Cd3SnTe4 (I-42m) (on the lattice of Zn3SnTe4) was studied in r2SCAN, where its mean nearest-neighbour distance equals 2.732 Å and its mean bond length between the Cd site and its 4 nearest neighbours equals 2.709 Å.